First-principles data

gaseous SiMeI2, name: diiodo(methyl)silicon by ωB97M-V without VV10//ωB97X-D3(BJ) (remark: not checked against measurements) -> static electronic polarizability (α_xx + α_yy + α_zz)/3 17.2 Å^3
amorphous InGaZnO4 with 6.9 OH per nm², Al atom (bonded to 2 C and Cl, and to O of the surface) of intact adsorbed AlMe2Cl, coverage 0.86 per nm² by HSE06 ΔSCF on r²SCAN+rVV10 geometries (remark: not checked against measurements; one small patch, and a learned potential made the glass; the surface is metastable, as it has a lower form; a bond of the surface opens) -> Al 2p3/2 core-electron binding energy shift (ΔCEBE) relative to Al attached to 2 C and Cl in an isolated (CH3)2AlCl molecule -2.12 eV
Y,F-codoped monoclinic ZrO2 (P21/c) with Y on 12.5% of cation sites and F on 6.25% of anion sites, relaxed lattice parameters and positions (zero stress), one Zr28Y4O60F4 SQS, no configurational averaging by HSE (remark: not checked against measurements) -> minimum pseudocubic lattice parameter 5.207 Å, pseudocubic lattice parameter b_pc, with a_pc ≤ b_pc ≤ c_pc 5.218 Å, longest cell edge in the pseudocubic setting 5.363 Å
aluminum arsenide (space group #216), substitutional Sb on the Al site at the (111) intrinsic stacking fault, q = 0 by r²SCAN (remark: not checked against measurements) -> E_seg at the site nearest the fault plane, negative for binding -0.220 eV, change in fault energy per 1% of sites, estimated for a dilute random solid solution -4.0 mJ/m²
heavily sulfur-doped InP (F-43m, 1.2×10²¹ dopant atoms/cm³ on 6.25% of the phosphorus sites), periodic dopant array, charge state q = 0, cell fixed to the undoped r2SCAN+rVV10 lattice, no SOC by LAK on r²SCAN geometries (remark: not checked against measurements) -> calculated undoped host band gap 1.598 eV
reaction Rh(hfac)(CO)2(g) + 8/7 (CH3)3CNH2(g) → Rh(s) + 45/14 C2H2(g) + 8/7 HCN(g) + 4 CO(g) + 6 HF(g), hfac: hexafluoroacetylacetonate by optB88-vdW//rev-vdW-DF2 (remark: this method missed its lab check, putting depositions too far uphill) -> ΔE_elec of reaction 11.76 eV, Gibbs reaction energy at 200 °C, all gases at 1 bar each 1.73 eV, Gibbs reaction energy at 300 °C, all gases at 1 bar each -0.15 eV, Gibbs reaction energy at 400 °C, all gases at 1 bar each -2.03 eV
a-SiO2 slab with 4.1 surface OH per nm², (cyclopentadienyl)tris(dimethylamido)hafnium adsorbed on a full inhibitor layer of 2,2,6,6-tetramethyl-3,5-heptanedione (enol) (bound by Hthd + OH* → C11H19O2* + H2O; 1.4 per nm²), less one molecule per cell,, cell footprint 1.45 nm² by r²SCAN+rVV10 (remark: not checked against measurements; one patch of a glass that a learned potential made; the slab has a lower form) -> adsorption energy for molecular (undissociated) adsorption, negative if favourable -1.05 eV
MgF2(110) surface, reaction Mg(acac)* + F* + Hacac(g) → Mg(acac)2* + HF(g) at a top Mg atom (originally bonded to 5 F), simulation cell with a 1.58 nm² cross-section parallel to the surface by rev-vdW-DF2//r²SCAN+rVV10 (remark: not checked against measurements; a state may be metastable) -> ΔE_uptake of the ligand 0.30 eV
TaN/GaN/TaN stack in short circuit ((0001)-oriented wurtzite film, N-terminated (111) electrodes), 8 cation monolayers, single-domain state, abrupt contacts to rs-TaN strained onto the film by RPBE on r²SCAN+rVV10 geometries (remark: the same calculation in r2SCAN+rVV10 missed its lab check; an electrode reconstructed; includes any change in the interface's bonding) -> electron barrier with polarization pointing away from the electrode minus that with it pointing toward the electrode 0.28 eV
Al2 Ni1 Y1 (space group #63), r2SCAN-relaxed structure, a < c < b by GGA-PBEsol -> areal ballistic conductance for transport normal to the (001) plane 0.305 ×10¹⁵ S/m², areal ballistic conductance for transport normal to the (100) plane 0.523 ×10¹⁵ S/m², areal ballistic conductance for transport normal to the (010) plane 0.358 ×10¹⁵ S/m², areal ballistic conductance for transport normal to the (110) plane 0.519 ×10¹⁵ S/m², areal ballistic conductance for transport normal to the (101) plane 0.488 ×10¹⁵ S/m², areal ballistic conductance for transport normal to the (011) plane 0.367 ×10¹⁵ S/m²
CdTe (space group F-43m), In on Cd's site at the coherent twin boundary on (111), a rotation twin, charge +1 by r²SCAN -> net atomic charge of In from Bader analysis, site nearest the fault plane 0.87 e, d_min(In–X) at the site nearest the fault plane, X = any neighboring atom 2.83 Å, Bader charge of In far from the fault 0.86 e, In nearest-neighbour distance far from the fault plane 2.829 Å
monoclinic zirconia, germanium substituting for zirconium (Ge(Zr)), overall spin moment 1 μB when the defect charge is +1, 0 μB when it is 0 by DD-r²SCAN (remark: from an extrapolated curve; such values missed their lab check) -> reorganization energy in charge state +1, from the optimized geometry of charge state 0 1.14 eV, Huang–Rhys factor in charge state +1, starting from the geometry of charge state 0 28